According to DFT (r2SCAN), Rb2CuAuF6 (I4/mmm) has a Cu quadrupolar coupling magnitude of 80.1 MHz and a highest Cu NQR frequency of 40.5 MHz.
According to DFT (r2SCAN), Ti2PdPtAl2 (P-6m2) has a Pd quadrupolar coupling magnitude of 140 MHz and a highest Pd NQR frequency of 42.1 MHz.
According to r2SCAN+rVV10, MgGa2Se4 (R-3m) has a Ga quadrupolar coupling magnitude of 26.1 MHz and a highest Ga NQR frequency of 13.1 MHz.
According to DFT (r2SCAN), aluminate sodalite Sr4Al6O12Se has an Al quadrupolar coupling magnitude of 4.28 MHz, a highest Al NQR frequency of 1.28 MHz, a V_zz(O) of 2.28 ×10²¹ V/m², an electric field gradient asymmetry η at the oxygen nucleus of 0.65, an O quadrupolar coupling magnitude of 1.41 MHz and a highest O NQR frequency of 0.397 MHz.
At the r2SCAN+rVV10 level, CsSbTe2 (P2_1/c, monoclinic) shows a Sb quadrupolar coupling magnitude of 213 MHz and a highest Sb NQR frequency of 58.5 MHz.
At the DFT (r2SCAN) level, Sr2TiPt4Ga3 (P-4m2, tetragonal) shows a Ti quadrupolar coupling magnitude of 9.05 MHz and a highest Ti NQR frequency of 1.94 MHz.
According to DFT (r2SCAN), Ca2Zn2Sn (Cmmm, orthorhombic) has a Zn quadrupolar coupling magnitude of 17.4 MHz, a highest Zn NQR frequency of 4.64 MHz, a V_zz(Sn) of -18.0 ×10²¹ V/m² and an electric field gradient asymmetry η at the tin nucleus of 0.81.
According to r2SCAN+rVV10, BaLaCu2Sb2 (P-3m1) has a La quadrupolar coupling magnitude of 2.22 MHz, a highest La NQR frequency of 0.475 MHz, a V_zz(Cu) of 5.26 ×10²¹ V/m², an electric field gradient asymmetry η at the copper nucleus of 0.00, a Cu quadrupolar coupling magnitude of 28.0 MHz and a highest Cu NQR frequency of 14.0 MHz.